Calculated properties

gaseous GaMe2(dmp)⁺, doublet, cation of: (3-dimethylaminopropyl)dimethylgallium
functional: ωB97X-D3(BJ)
largest C–Ga–N bond angle: 110 °